Calculated properties

According to r2SCAN+U, La2NiMnO6 (C2/m, #12) has a FM stabilisation energy with both spin configurations on a common structure of 30.5 meV per magnetic atom, a change in the magnetic energy difference (antiparallel minus parallel) per 1% volume increase of -0.50 meV per magnetic atom, an excess volume ΔV/V of the FM configuration over the antiparallel configuration of -0.08 % and a ratio of magnetic moment magnitudes, parallel to antiparallel spin order of 1.02. At the DFT (r2SCAN) level, FePd3 (I4/mmm) shows a FM stabilisation energy with both spin configurations on a common structure of 125.6 meV per magnetic atom, a change in the magnetic energy difference (antiparallel minus parallel) per 1% volume increase of -2.14 meV per magnetic atom, an excess volume ΔV/V of the FM configuration over the antiparallel configuration of -0.32 % and a ratio of magnetic moment magnitudes, parallel to antiparallel spin order of 1.15. According to r2SCAN+U, NiCrF6 (Pn-3, #201) has a FM stabilisation energy with both spin configurations on a common structure of -5.6 meV per magnetic atom, a change in the magnetic energy difference (antiparallel minus parallel) per 1% volume increase of 1.31 meV per magnetic atom, an excess volume ΔV/V of the FM configuration over the antiparallel configuration of 0.90 %, a ratio of magnetic moment magnitudes, parallel to antiparallel spin order of 1.01, an absolute change in the FM–AFM energy difference for a 1% volume increase of 1.31 meV per magnetic atom and a magnitude of the volume change needed to make the two magnetic orders degenerate of 3.3 %. At the r2SCAN+rVV10 level, CrSBr (Pmmn) shows a FM stabilisation energy with both spin configurations on a common structure of 0.2 meV per magnetic atom, a change in the magnetic energy difference (antiparallel minus parallel) per 1% volume increase of -0.01 meV per magnetic atom, an excess volume ΔV/V of the FM configuration over the antiparallel configuration of -0.02 %, a ratio of magnetic moment magnitudes, parallel to antiparallel spin order of 1.00, an absolute change in the FM–AFM energy difference for a 1% volume increase of 0.01 meV per magnetic atom and a magnitude of the volume change needed to make the two magnetic orders degenerate of 13.3 %. According to r2SCAN+U, ilmenite-type CoMnO3 has a FM stabilisation energy with both spin configurations on a common structure of -55.9 meV per magnetic atom, a change in the magnetic energy difference (antiparallel minus parallel) per 1% volume increase of 3.80 meV per magnetic atom, an excess volume ΔV/V of the FM configuration over the antiparallel configuration of 1.21 %, a ratio of magnetic moment magnitudes, parallel to antiparallel spin order of 1.03, an absolute change in the FM–AFM energy difference for a 1% volume increase of 3.80 meV per magnetic atom and a magnitude of the volume change needed to make the two magnetic orders degenerate of 13.8 %. According to DFT (r2SCAN), FeZn3 (Pm-3m, #221) has a FM stabilisation energy with both spin configurations on a common structure of 44.8 meV per magnetic atom, a change in the magnetic energy difference (antiparallel minus parallel) per 1% volume increase of -6.66 meV per magnetic atom, an excess volume ΔV/V of the FM configuration over the antiparallel configuration of -1.70 % and a ratio of magnetic moment magnitudes, parallel to antiparallel spin order of 1.00. At the r2SCAN+U level, KMn3O4 (I-4, #82) shows a FM stabilisation energy with both spin configurations on a common structure of -77.3 meV per magnetic atom, a change in the magnetic energy difference (antiparallel minus parallel) per 1% volume increase of 1.49 meV per magnetic atom, an excess volume ΔV/V of the FM configuration over the antiparallel configuration of 0.95 % and a ratio of magnetic moment magnitudes, parallel to antiparallel spin order of 1.02. According to DFT (r2SCAN), MnFe3As2 (P4mm) has a FM stabilisation energy with both spin configurations on a common structure of -52.4 meV per magnetic atom, a change in the magnetic energy difference (antiparallel minus parallel) per 1% volume increase of -1.10 meV per magnetic atom, an excess volume ΔV/V of the FM configuration over the antiparallel configuration of -0.80 % and a ratio of magnetic moment magnitudes, parallel to antiparallel spin order of 0.99. At the r2SCAN+rVV10 level, Fe2O2F (C2/c, #15) shows a FM stabilisation energy with both spin configurations on a common structure of -226.8 meV per magnetic atom, a change in the magnetic energy difference (antiparallel minus parallel) per 1% volume increase of 6.59 meV per magnetic atom, an excess volume ΔV/V of the FM configuration over the antiparallel configuration of 2.35 %, a ratio of magnetic moment magnitudes, parallel to antiparallel spin order of 1.04, a relative reduction in E_FM − E_AFM at ΔV/V = +1% of 2.9 % and an energy difference E_FM − E_AFM at the same geometry of 227 meV per magnetic atom. At the r2SCAN+rVV10 level, VOBr (Pmmn, #59) shows a FM stabilisation energy with both spin configurations on a common structure of -16.6 meV per magnetic atom, a change in the magnetic energy difference (antiparallel minus parallel) per 1% volume increase of 0.44 meV per magnetic atom, an excess volume ΔV/V of the FM configuration over the antiparallel configuration of 0.39 %, a ratio of magnetic moment magnitudes, parallel to antiparallel spin order of 1.02, an absolute change in the FM–AFM energy difference for a 1% volume increase of 0.44 meV per magnetic atom and a magnitude of the volume change needed to make the two magnetic orders degenerate of 31.5 %. At the DFT (r2SCAN) level, FeRhAs4 (P2/m) shows a FM stabilisation energy with both spin configurations on a common structure of -20.5 meV per magnetic atom, a change in the magnetic energy difference (antiparallel minus parallel) per 1% volume increase of -4.11 meV per magnetic atom, a ratio of magnetic moment magnitudes, parallel to antiparallel spin order of 0.93 and an excess volume ΔV/V of the FM configuration over the antiparallel configuration of -0.50 %. According to r2SCAN+U, Cr2O3 (R-3c) has a FM stabilisation energy with both spin configurations on a common structure of -58.4 meV per magnetic atom, a change in the magnetic energy difference (antiparallel minus parallel) per 1% volume increase of 4.11 meV per magnetic atom, an excess volume ΔV/V of the FM configuration over the antiparallel configuration of 1.09 %, a ratio of magnetic moment magnitudes, parallel to antiparallel spin order of 1.03, a relative reduction in E_FM − E_AFM at ΔV/V = +1% of 7.0 % and an energy difference E_FM − E_AFM at the same geometry of 58 meV per magnetic atom.